a-Al₂O₃ with an OH site density of 7.2 sites/nm², reaction O-H* + BuCHCH2 → O-(BuCHCH2·H)* (BuCHCH2 = 1-hexene), simulation cell cross-section 1.11 nm² / HSE06-D3(BJ)//r2SCAN+rVV10 (remark: not checked against measurements; one patch of a glass that a learned potential made; the slab has a lower form) / reaction energy (from the separated reactants to the adsorbed products): -1.06 eV
clean (110) facet of Mo, reaction MoO2(acac)2 → C10H13MoO6* + H* (by C-H scission; MoO2(acac)2 = bis(acetylacetonato)dioxomolybdenum), simulation cell cross-section 1.54 nm² / r2SCAN+rVV10 (remark: not checked against measurements; other bonds change too) / reaction energy (from the separated reactants to the adsorbed products, with the surface annealed): -7.45 eV
dissociation of adsorbed TiCl₃ into adsorbed TiCl₂ and Cl on the Si-terminated (111) surface of C54-phase TiSi₂ with 13.2 preadsorbed Si atoms per nm², cell cross-section 1.36 nm^2 / r2SCAN+rVV10//rev-vdW-DF2 (remark: this method puts whole depositions too far uphill; the surface itself rearranges; an adsorbed state may be short-lived; the search may have missed a lower arrangement of the layer) / reaction energy (each species adsorbed separately): -0.41 eV
reaction CuI* + Al* → AlI* + Cu* on Cu(111) / optB88-vdW//rev-vdW-DF2 (remark: this method puts whole depositions too far uphill) / reaction energy (each species adsorbed separately): -0.22 eV
clean (110) facet of W, reaction HfCp(NMe2)3 → C11H22HfN3* + H* (by C-H scission; HfCp(NMe2)3 = (cyclopentadienyl)tris(dimethylamido)hafnium) at a full inhibitor layer of 2,2,6,6-tetramethyl-3,5-heptanedione (enol) (bound by Hthd → C11H19O2* + ½ H2; 1.3 per nm²), simulation cell cross-section 1.48 nm² / rev-vdW-DF2//r2SCAN+rVV10 (remark: not checked against measurements; a product has no bond to the surface, and might desorb) / reaction energy (from the separated reactants to the adsorbed products): 0.13 eV
Al(CH₃)I(ads) → AlI(ads) + CH₃(ads) on mixed-terminated (Al/Sc) Al₃Sc(111) / rev-vdW-DF2 (remark: this method puts whole depositions too far uphill) / reaction energy (each species adsorbed separately): 0.40 eV
reaction Al(CH₃)ClF* → AlClF* + CH₃* on Al-terminated γ-TiAl(110) / optB88-vdW//rev-vdW-DF2 (remark: this method puts whole depositions too far uphill) / reaction energy (each species adsorbed separately): 0.41 eV
BHCl* → BH* + Cl* on Ni(111) / RPBE//rev-vdW-DF2 (remark: not checked against measurements) / reaction energy (each species adsorbed separately): -0.05 eV
surface reaction Mo(NH₃)Cl₃(ads) → Mo(HCl)(NH₂)Cl₂(ads) on Mo/N-terminated β-Mo₂N(001) / rev-vdW-DF2 (remark: this method puts whole depositions too far uphill) / reaction energy (each species adsorbed separately): 1.27 eV
reaction iPr-amd* → CH3CH(CH3)NCCH3* + CH3CH(CH3)N* on Al-terminated θ-CuAl2(001), iPr-amd: N,N'-diisopropylacetamidinate / r2SCAN+rVV10//rev-vdW-DF2 (remark: not checked against measurements) / reaction energy (each species adsorbed separately): -1.16 eV
a-TiO₂ with an OH site density of 4.1 sites/nm², reaction [C6H6N]* + TiCl4 → Cl* + [C6H6N]TiCl3 at a full inhibitor layer of aniline (bound by aniline + OH* → C6H6N* + H2O; 2.7 per nm²), simulation cell cross-section 1.46 nm² / r2SCAN+rVV10 (remark: not checked against measurements; one patch of a glass that a learned potential made) / reaction energy (from the separated reactants to the separated products): 0.13 eV
glassy Hf₂Si₂O₅N₂, reaction Si-N + HF → Si-F + H-N of one molecule with one Si-N bond, one representative scissile bond of 1.7 Å making angles of 122° and 123° at N, first shells: 2 O and 2 N around the attacked Si, 3 Si around the leaving N / r2SCAN+rVV10 (remark: this method missed its lab check on reaction energies; a learned potential made the glass; the search is unsure in glasses with a metal; the attacked bond doesn't fully break) / reaction energy (from the free gas and the empty glass, negative if favourable): -0.31 eV
α-cristobalite SiO2(101) with 4.9 single silanols per nm², reaction O-SiMe2(NMe2)* + OH → O-SiMe2(OH)* + NMe2 (ligand's substitution by a radical; following O-H* + SiMe2(NMe2)2 → O-SiMe2(NMe2)* + HNMe2; the grafted Si is bonded to one O of the surface), 1.63 nm² cell / RPBE//r2SCAN+rVV10 (remark: not checked against measurements) / reaction energy (from the separated reactants to the separated products): -1.91 eV
a-Si₃N₄ with 4.3 NH₂/nm² and 4.3 NH/nm², reaction N-H* + SiH4 → N-SiH3* + H2, simulation cell cross-section 1.16 nm² / r2SCAN+rVV10 (remark: not checked against measurements; its edge-sharing tetrahedra may be unusually reactive; one patch of a glass that a learned potential made; the slab has a lower form) / reaction energy (from the separated reactants to the adsorbed products): -0.67 eV / reaction energy (from the separated reactants to the separated products): -0.58 eV / desorption energy of the gaseous product: 0.08 eV
the reaction Co(PF3)* → Co* + PF3* on Si-terminated CoSi2(111) / rev-vdW-DF2 (remark: this method puts whole depositions too far uphill) / reaction energy (each species adsorbed separately): 0.54 eV
CH₂OH* → CH₂* + OH* on Si-terminated tetragonal MoSi₂(112) / optB88-vdW//rev-vdW-DF2 (remark: not checked against measurements) / reaction energy (each species adsorbed separately): -1.41 eV
bare TiN(100), reaction [C6H6N]* + MoOF4 → F* + [C6H6N]MoOF3* at a full inhibitor layer of aniline (bound by aniline → C6H6N* + ½ H2; 4.5 per nm²), 1.78 nm² cell / optB88-vdW//r2SCAN+rVV10 (remark: not checked against measurements; in the adsorbed product the ligand only bridges to the surface; other bonds change too) / reaction energy (from the separated reactants to the adsorbed products): -1.88 eV
a-HfO₂ with an OH site density of 6.7 sites/nm², reaction Hf(NMe2)4 → HfC8H24N4(H)* (in which the surface's O-H bond parts, with what it took from the surface in brackets; Hf(NMe2)4 = tetrakis(dimethylamido)hafnium) at a full inhibitor layer of 3-hexyne (bound by hexyne + H* → C6H11*; 2.5 per nm²), simulation cell cross-section 1.19 nm² / rev-vdW-DF2//r2SCAN+rVV10 (remark: not checked against measurements; a product has no bond to the surface, and might desorb; one patch of a glass that a learned potential made) / reaction energy (from the separated reactants to the adsorbed products): -0.25 eV
H₂* → 2 H* on CO-precovered Ru(0001) (9.8 CO/nm²), cell cross-section 1.02 nm^2 / r2SCAN+rVV10//rev-vdW-DF2 (remark: not checked against measurements) / reaction energy (each species adsorbed separately): -0.66 eV
hydroxylated Y₂O₃ (bixbyite) (111), 3.1 bridging OH/nm^2, reaction OH* + MeSO3H → O3SMe* + H2O (surface group's replacement), periodic surface cell, 1.94 nm² / RPBE//r2SCAN+rVV10 (remark: not checked against measurements; the product isn't quite the equation's) / reaction energy (from the separated reactants to the separated products): -0.87 eV / reaction energy (from the separated reactants to the adsorbed products, before desorption): -1.42 eV / desorption energy of the gaseous product: 0.55 eV
hydroxylated rutile SnO2(110), with 4.7 terminal OH and 4.7 bridging OH per nm², reaction O-H* + GaEt3 → O-GaEt2* + C2H6 (first ligand exchange), 1.29 nm² cell / RPBE//r2SCAN+rVV10 (remark: not checked against measurements; other bonds change too; sensitive to the slab's thickness) / reaction energy (from the separated reactants to the separated products): -1.11 eV / reaction energy (from the separated reactants to the adsorbed products, before desorption): -0.97 eV / desorption energy of the gaseous product: -0.15 eV
Co/Si-terminated CoSi(100): SiIOC(CH₃)(CHC(CH₃)(O))* -> SiOC(CH₃)(CHC(CH₃)(O))* + I* / rev-vdW-DF2 (remark: not checked against measurements; close to its periodic image, so may depend on the cell's size) / reaction energy (each species adsorbed separately): 0.32 eV
the reaction C2H2* → CHC* + H* on Ir(111) / rev-vdW-DF2 (remark: not checked against measurements) / reaction energy (each species adsorbed separately): 0.56 eV
the reaction Rh(CH2CHCHCH2)(Cp)* + H* → Rh(CH2CHCHCH2)* + CpH* on Rh(111) / rev-vdW-DF2 (remark: this method puts whole depositions too far uphill) / reaction energy (each species adsorbed separately): 0.04 eV
the reaction C2H5* → CH3* + CH2* on Si-terminated TaSi2(10-12) / rev-vdW-DF2 (remark: not checked against measurements; the surface itself rearranges) / reaction energy (each species adsorbed separately): -0.07 eV
decomposition of chemisorbed or physisorbed CH₃NH to surface-bound CH₃N and H on Al/Rh-terminated RhAl(110) / optB88-vdW//rev-vdW-DF2 (remark: not checked against measurements) / reaction energy (each species adsorbed separately): -0.23 eV
H-terminated Si(110) except at the reaction site, reaction I* + H* → HI(g) (recombinative desorption) at two top atoms that surface each other across a trough (Si-I and Ge-H), periodic surface cell, 1.25 nm² / RPBE//r2SCAN+rVV10 (remark: not checked against measurements) / reaction energy (to the separated products): 2.24 eV
reaction Al(dmap)I* → AlI* + dmap* on Al/Ni-terminated NiAl(110), dmap: 1-dimethylamino-2-propoxide / optB88-vdW//rev-vdW-DF2 (remark: this method puts whole depositions too far uphill) / reaction energy (each species adsorbed separately): 1.03 eV
reaction of adsorbed IrCl(CO)₃ with adsorbed H to give adsorbed Ir(CO)₃ and HCl on silicon-terminated IrSi(011) (lattice constants b < a < c) / optB88-vdW//rev-vdW-DF2 (remark: this method puts whole depositions too far uphill) / reaction energy (each species adsorbed separately): 0.62 eV
a-Ta₂O₅ with an OH site density of 4.7 sites/nm², reaction O-H* + Ru(acac)2(CO)2 → O-Ru(acac)(CO)2* + Hacac (Ru(acac)2(CO)2 = bis(acetylacetonato)dicarbonylruthenium), simulation cell cross-section 1.27 nm² / r2SCAN+rVV10 (remark: not checked against measurements; one patch of a glass that a learned potential made; the slab has a lower form) / reaction energy (from the separated reactants to the adsorbed products): -0.65 eV / reaction energy (from the separated reactants to the separated products): -0.45 eV / desorption energy of the gaseous product: 0.20 eV
phosphosilicate glass with one P to eight Si (modelled as Si32P4O74), reaction Si-O + H2 → Si-H + H-O of one molecule with one Si-O bond, at one 1.63 Å bond picked for a low product, with the attacked Si bonded to 4 O, and the leaving O to 2 Si at an angle of 156° to the bond / rev-vdW-DF2 on r2SCAN+rVV10 geometries (remark: the same calculation in r2SCAN+rVV10 missed its lab check on reaction energies; the glass is a bond-switching model) / reaction energy (from the free gas and the empty glass, negative if favourable): 0.66 eV
the reaction CH3CH2CH3* → CH3CH2CH2* + H* on Al/Ir-terminated IrAl(110) / rev-vdW-DF2 (remark: not checked against measurements) / reaction energy (each species adsorbed separately): -0.06 eV